First-principles data

At the LAK ΔSCF on r²SCAN geometries level, an O atom (neighbours In at 2.11 Å (which has 6 O), In at 2.16 Å (5 O), In at 2.17 Å (6 O), In at 2.37 Å (6 O)) in underdense amorphous InGaZnO4 of density 5.24 g/cm³ (defect-free, quenched sample 8) (remark: not checked against measurements; a learned potential made the glass) shows a core-level O 1s binding-energy shift (relative to its element's mean in the defect-free film) of -0.21 eV.